Simulation summary

r²SCAN+rVV10 run on amorphous SiO2 with 4.1 OH per nm², bis(tert-butylimido)bis(dimethylamido)molybdenum adsorbed on a full inhibitor layer of (dimethylamino)trimethylsilane (bound by SiMe3(NMe2) + H* → SiC3H9* + C2H7N; 2.8 per nm²), 1.45 nm² cell (remark: one patch of a glass that a learned potential made; the slab has a lower form) finished: shortest distance from the molecule's H to an inhibitor's C = 2.62 Å, height of the precursor's Mo above the undisturbed layer's top heavy atom = 1.8 Å, net Bader charge of the adsorbed molecule = 0.01 e
RPBE on r²SCAN geometries run on TiSi2 (titanium silicide) (Fddd, orthorhombic), vacant titanium site at a stacking fault lying in the (001) plane, 1/4[110] shift, indexed in the cell with c > a > b (remark: not checked against measurements) finished: segregation energy (on the site nearest the fault plane, negative if bound) = 0.033 eV, segregation energy (on the lowest site near the fault, negative if bound) = -0.050 eV
rev-vdW-DF2 run on substitutional Cu at the Si site 4.4 Å below the Co/Si-terminated CoSi(100) surface (remark: this method missed its lab check on pure metals; the clean slab may be magnetic) finished: substitution energy (Cu taken from solid Cu, Si returned to solid Si) = 1.63 eV
optB88-vdW//rev-vdW-DF2 run on reaction Ru(dmbd)* → Ru(CH3C(CH)C(CH2)CH3)* + H* on Ru(10-15), dmbd: 2,3-dimethylbutadiene (remark: this method puts whole depositions too far uphill) finished: reaction energy (each species adsorbed separately) = -0.11 eV
DD-RSH-CAM run on α-Al2O3 (R-3c), C on O's site finished: emission width at 300 K (hole capture at charge -1) = 0.84 eV
scalar-relativistic r²SCAN run on single gas-phase pair of neutral Al and Re atoms, energetically most favorable electronic state identified finished: energy of the next electron configuration found above the lowest (0.6 Å apart) = 0.76 eV, energy of the next electron configuration found above the lowest (0.7 Å apart) = 0.78 eV, energy of the next electron configuration found above the lowest (0.8 Å apart) = 0.93 eV, energy of the next electron configuration found above the lowest (1 Å apart) = 0.91 eV, energy of the next electron configuration found above the lowest (1.1 Å apart) = 0.01 eV, energy of the next electron configuration found above the lowest (1.2 Å apart) = 0.63 eV
CCSD(T)//ωB97X-D3(BJ) run on gaseous Co(O)H, name: hydridooxocobalt (remark: not checked against measurements) finished: adiabatic ionization energy (the cation is rearranged) = 6.81 eV, vertical electron affinity = 2.22 eV, adiabatic electron affinity = 2.23 eV, anion vertical detachment energy = 2.46 eV
binary-encounter-Bethe (BEB) theory on Hartree-Fock orbitals with an ωB97M-V threshold run on gaseous TiF4(NCMe), name: (acetonitrile)tetrafluorotitanium (remark: not checked against measurements; Hartree-Fock's electronic state may differ from DFT's) finished: peak total electron-impact ionization cross section = 11.7 Å², electron energy at the peak of the ionization cross section = 108 eV
transition-state theory on optB88-vdW//r²SCAN+rVV10 run on Cu2O(100) with 5.6 bridging OH per nm² (a model of copper's native oxide), reaction O-H* + MoO2Br2 → O-MoO2Br* + HBr, 1.43 nm² cell, gas at 10 Pa (remark: r2SCAN+rVV10 missed its lab check on sticking probabilities; an electron probably moves on adsorption; its electronic state is in doubt; the path was followed in a higher electronic state) finished: log10 of the net rate per site in s⁻¹, ignoring competing reactions (150 °C) = 4.1, log10 of the net rate per site in s⁻¹, ignoring competing reactions (250 °C) = 3.6, log10 of the net rate per site in s⁻¹, ignoring competing reactions (350 °C) = 3.0, log10 of the net rate per site in s⁻¹, ignoring competing reactions (450 °C) = 2.5
ωB97X-D3(BJ) run on gaseous HCOOH⁺, doublet, cation of: formic acid finished: shortest C-O bond length = 1.254 Å, longest C-O bond length = 1.268 Å, O-H bond length = 0.981 Å, C-H bond length = 1.104 Å
r²SCAN ΔSCF on HSE06 geometries run on SiO2/Si(110) (model 2), O atom (bonded to 2 Si at 1.60 to 1.62 Å with an angle of 138°; 4.1 Å into the amorphous SiO2 from the interface) in a stack (remark: atoms' shifts narrowly missed their lab check; one small model of the interface) finished: core-level O 1s binding-energy shift (relative to the mean line inside the amorphous SiO2) = -0.12 eV
binary-encounter-Bethe (BEB) theory on Hartree-Fock orbitals with an ωB97M-V threshold run on gaseous Si(NMe2)3(OMe), name: tris(dimethylamino)(methoxy)silane (remark: not checked against measurements) finished: total electron-impact ionization cross section at 8 eV = 0.0121 Å², total electron-impact ionization cross section at 10 eV = 0.465 Å², total electron-impact ionization cross section at 12 eV = 1.32 Å², total electron-impact ionization cross section at 15 eV = 3.35 Å², total electron-impact ionization cross section at 20 eV = 9.29 Å², total electron-impact ionization cross section at 30 eV = 18.9 Å²
LDA run on polar orthorhombic (Pca21) Hf0.5Zr0.5O2 with Ca on 3.12% of the cation sites and compensating vacancies on 1.56% of the O sites, (111) film at +3% biaxial strain, one quasi-random Zr16Hf15CaO63 cell, single domain, axis 1 the long one and 3 along the polarization as counted from fluorite (remark: not checked against measurements) finished: elastic constant C11 = 299 GPa, elastic constant C22 = 377 GPa, elastic constant C33 = 378 GPa, elastic constant C23 = 120 GPa, elastic constant C13 = 90 GPa, elastic constant C12 = 114 GPa
r2SCAN run on model 2 of the a-SiO2/a-InGaZnO4 interface with a nearby oxygen vacancy, 0.4 Å into the amorphous SiO2 from interface 1, total charge +1, reaction: H in the O vacancy → the vacancy + H on a nearby anion (remark: one path at one site in one model; may include a change elsewhere in the stack; the products have a lower arrangement; only H's modes are counted; not checked against measurements) finished: zero-point correction to the forward barrier (with hydrogen) = -0.088 eV, zero-point correction to the forward barrier (with deuterium) = -0.062 eV, zero-point correction to the reverse barrier (with hydrogen) = -0.176 eV, zero-point correction to the reverse barrier (with deuterium) = -0.125 eV, zero-point correction to the reaction energy (with hydrogen) = 0.088 eV, zero-point correction to the reaction energy (with deuterium) = 0.063 eV
LAK on r²SCAN geometries run on amorphous In-Ga-Zn oxide (In:Ga:Zn = 2:2:1), Ga atom (bonded to 4 O at 1.83 to 1.93 Å), defect-free, quenched sample 1 (remark: such values missed their lab check; a learned potential made the glass) finished: quadrupole coupling C_Q of ⁷¹Ga = 19.8 MHz
r2SCAN run on ScAl7N8 (scandium aluminum nitride) (Cm, monoclinic), antimony dopant on a scandium site (SbSc), chemically ordered alloy finished: Bader charge of the Sb atom (defect charge +2) = 2.43 e, Bader charge of the Sb atom (defect charge +1) = 1.89 e, Bader charge of the Sb atom (defect charge 0) = 1.50 e, Bader charge of the Sb atom (defect charge -1) = 0.96 e
r2SCAN run on Tb-doped polar orthorhombic Hf0.5Zr0.5O2 (Pca2₁) with Tb on 12.5% of cation sites and charge-compensating vacancies on 3.12% of O sites, unstressed, disorder represented by a single Hf14Zr14Tb4O62 quasirandom cell (remark: not checked against measurements) finished: Hill bulk modulus = 200 GPa, Hill shear modulus = 88 GPa
transition-state theory on r²SCAN+rVV10 run on amorphous SiBCN containing 8 atomic percent hydrogen (modeled as Si28B24N54C8H10), one CO molecule, at the bottleneck in one glass model, encircled by 8 Si, 3 B and 11 N atoms, centred 2 Å from the closest atom of the undistorted host, tightest contact 2.20 Å from guest O to host H (remark: not checked against measurements; the glass is a bond-switching model; for the intact gas, which may also react with the glass; uncertain by an order of magnitude or more; a real film may be far more permeable) finished: log10 of the permeability in mol/(m s Pa) (that cell's, dilute gas, 200 °C) = -26.6, log10 of the permeability in mol/(m s Pa) (that cell's, dilute gas, 400 °C) = -23.3
r2SCAN run on Cl_O in amorphous In-Ga-Zn-O (In:Ga:Zn = 10:1:1), on a threefold O site with Ga (1.86, 1.87 Å) and Zn (1.97 Å) neighbors in the defect-free host, Fermi energy at the conduction band edge, with respect to ½Cl2 and ½O2 (remark: a learned potential made the glass; not checked against measurements; one site in one model; includes a lasting rearrangement of the glass) finished: formation energy (charge +1) = 0.87 eV
r²SCAN+rVV10 run on bare a-HfO2 slab, reaction Hf* + CH3COOH(g) → Hf(CH3COO)* + H* (on O) at a top Hf atom (originally bonded to 5 O), cell area 1.19 nm² (remark: not checked against measurements; one patch of a glass that a learned potential made) finished: reaction energy of the ligand's uptake = -2.93 eV
r²SCAN+rVV10 run on β-Si3N4(0001) with 6.0 NH2 and 6.0 NH per nm², surface N atom (bonded to H and Si, and to Si of the adsorbate; donating an H bond to N; level with the adsorbate-free surface's top heavy atom) beside the adsorbed product of the step N-H* + SiH2Cl2 → N-SiH2Cl* + HCl, coverage 0.67 per nm² (remark: the product may have lower forms) finished: bond length N-H = 1.03 Å, bond length N-Si = 1.74 Å, bond length N-Si (to the adsorbate) = 1.68 Å, hydrogen-bond length from H to its acceptor (donated to N) = 1.94 Å
HSE06 on r²SCAN geometries run on amorphous InGaZnO4, O atom (bonded to 2 In, 1 Ga and 1 Zn; 3.60 Å from the defect) at interstitial H (charge -1; as a hydroxyl; nearest metals Zn at 2.2 Å, Ga at 2.2 Å, Ga at 2.6 Å, Zn at 2.8 Å and In at 3.1 Å) (remark: such values missed their lab check; a learned potential made the glass; metals trap two of the electrons, and in HSE06 such forms are almost never as stable as charge +1; includes a lasting rearrangement of the glass) finished: quadrupole coupling C_Q of ¹⁷O = 3.34 MHz
r²SCAN-D4//ωB97X-D3(BJ) run on gas-phase diatomic RuF dissociating to Ru + F (remark: not checked against measurements; includes a large, rough spin-orbit shift; an atom's spin-orbit lowering may be too small) finished: bond dissociation energy at 0 K = 4.38 eV
rev-vdW-DF2 run on decomposition of surface-bound CH3NH2 to surface-bound CH2NH2 and hydrogen adatom on Mo(321) finished: C-H distance in the transition state (breaking bond) = 1.50 Å, magnitude of the transition state's imaginary frequency (rigid slab) = 1061 cm-1, net Bader charge on the adsorbate in the transition state = -0.28 e, zero-point correction to the forward barrier = -0.18 eV
r2SCAN run on a-In-Ga-O (cation ratio In:Ga = 1:1), O atom (bonded to 4 In; 2.69 Å from the defect) at an O vacancy holding two H (charge 0; as two H on metals; the missing O was bonded to 2 In and 1 Ga; nearest metals Ga at 1.9 Å, In at 2.1 Å, In at 2.2 Å, Ga at 3.6 Å and In at 3.7 Å) (remark: such values missed their lab check; a learned potential made the glass) finished: quadrupole coupling C_Q of ¹⁷O = 3.06 MHz, field-gradient asymmetry η = 0.16
B2GP-PLYP-D3(BJ)//ωB97X-D3(BJ) run on gaseous PH(NH2), name: amidohydridophosphorus (remark: not checked against measurements) finished: anion vertical detachment energy = 0.88 eV
r²SCAN ΔSCF on r²SCAN+rVV10 geometries run on gaseous titanium tetrabromide (TiBr4), Ti atom (bonded to 4 Br), molecule in isolation (remark: less sure for a transition metal in a compound) finished: core-level Ti 2p3/2 binding-energy shift (relative to Ti bonded to 4 Cl in gaseous TiCl4) = -0.81 eV, initial-state part of the Ti 2p3/2 shift (relative to Ti bonded to 4 Cl in gaseous TiCl4) = -0.32 eV, final-state (screening) part of the Ti 2p3/2 shift (relative to Ti bonded to 4 Cl in gaseous TiCl4) = -0.49 eV
rev-vdW-DF2//r²SCAN+rVV10 run on atomic F adsorbed on GaAs(100)-(2×2), ending in As dimers with one H each, 0.78/nm² coverage (remark: not checked against measurements; a self-trapped state could be lower; the gap nearly closes, so it's sensitive to the cell and method) finished: adsorption energy (negative if bound) = -3.52 eV, adsorption energy (against half a free F2 molecule) = -2.34 eV
PBE0-D3(BJ)//ωB97X-D3(BJ) run on gas-phase dissociative ionization e⁻ + Co(CO)2(NO)(CNMe) → Co(CO)2(NO) + CNMe⁺ + 2 e⁻, CNMe: methyl isocyanide (remark: not checked against measurements) finished: thermochemical threshold energy at 0 K = 12.79 eV
RPBE at r²SCAN's lattice run on wurtzite AlN (P63mc), Sc on Al's site next to interstitial H, charge +1, Cs symmetry, local vibrational mode: the highest of 3, mainly a stretch of N-H finished: harmonic wavenumber = 3163 cm-1
HSE06 (partly with r²SCAN force constants) + T-matrix and Boltzmann transport run on wurtzite ZnO (P63mc), La on Zn's site, charge +1, no free-carrier scattering, 1e20 defects/cm³, averaged over directions (remark: the same calculation in r2SCAN missed its lab check on dopants that give free carriers; the defect's scattering is probably a little low) finished: lattice thermal conductivity at 300 K (with only the defect's force-constant change) = 33.1 W/(m K)
r2SCAN run on amorphous In-Ga-Zn-O (In:Ga:Zn = 4:2:3), O atom (neighbours In at 2.08 Å (which has 5 O), In at 2.09 Å (5 O), In at 2.11 Å (4 O); 2.45 Å from the defect) at interstitial H (charge -1; as H on metal; nearest metals In at 1.8 Å, In at 2.2 Å, Zn at 2.4 Å, In at 2.5 Å and In at 3.1 Å) (remark: not checked against measurements; a learned potential made the glass; usually not the lowest form at this charge; without the cell's charged background, about 0.2 eV higher per unit of positive charge; with the core hole its sign may differ) finished: initial-state O 1s binding-energy shift (relative to its element's mean in the defect-free film) = -0.31 eV, initial-state O 1s binding-energy shift (relative to the same atom without the defect) = -0.73 eV